First-principles data

## LiZnVO4 in #63, temperature: 300, mass of: Zn, mass: 24.3
Boltzmann equation in r2SCAN, with Zn's mass set to 24.3 results
orientation-averaged phonon thermal conductivity at room temperature from the Boltzmann transport equation using r²SCAN and a modified mass for one element: 5.11 W/(m K)
largest eigenvalue of κ_lat (r2SCAN, phonon BTE, T = 300 K, one element's mass altered): 5.26 W/(m K)
r2SCAN BTE phonon thermal conductivity κ_ph in the direction of poorest heat conduction at room temperature, with one element assigned a different mass: 4.93 W/(m K)
κ_lat anisotropy ratio (max/min) at room temperature from the r2SCAN phonon BTE with mass substitution on a single element: 1.07
isotopically pure average lattice thermal conductivity at room temperature (r2SCAN, BTE, one element's mass changed): 5.13 W/(m K)
r²SCAN BTE mode-averaged phonon linewidth normalized by frequency at room temperature with mass substitution on one element: 5.0 %

## KBeB3N4 in #187, temperature: 300, mass of: K, mass: 133.0
Boltzmann equation in r2SCAN, with K's mass set to 133 results
orientation-averaged phonon thermal conductivity at room temperature from the Boltzmann transport equation using r²SCAN and a modified mass for one element: 21.86 W/(m K)
largest eigenvalue of κ_lat (r2SCAN, phonon BTE, T = 300 K, one element's mass altered): 31.58 W/(m K)
r2SCAN BTE phonon thermal conductivity κ_ph in the direction of poorest heat conduction at room temperature, with one element assigned a different mass: 2.42 W/(m K)
κ_lat anisotropy ratio (max/min) at room temperature from the r2SCAN phonon BTE with mass substitution on a single element: 13.07
isotopically pure average lattice thermal conductivity at room temperature (r2SCAN, BTE, one element's mass changed): 23.92 W/(m K)
r²SCAN BTE mode-averaged phonon linewidth normalized by frequency at room temperature with mass substitution on one element: 4.8 %

## AlSnO(BO3) in #62, temperature: 300, mass of: Sn, mass: 207.2
Boltzmann equation in r2SCAN, with Sn's mass set to 207.2 results
orientation-averaged phonon thermal conductivity at room temperature from the Boltzmann transport equation using r²SCAN and a modified mass for one element: 6.95 W/(m K)
largest eigenvalue of κ_lat (r2SCAN, phonon BTE, T = 300 K, one element's mass altered): 8.91 W/(m K)
r2SCAN BTE phonon thermal conductivity κ_ph in the direction of poorest heat conduction at room temperature, with one element assigned a different mass: 5.63 W/(m K)
κ_lat anisotropy ratio (max/min) at room temperature from the r2SCAN phonon BTE with mass substitution on a single element: 1.58
isotopically pure average lattice thermal conductivity at room temperature (r2SCAN, BTE, one element's mass changed): 7.19 W/(m K)
r²SCAN BTE mode-averaged phonon linewidth normalized by frequency at room temperature with mass substitution on one element: 1.3 %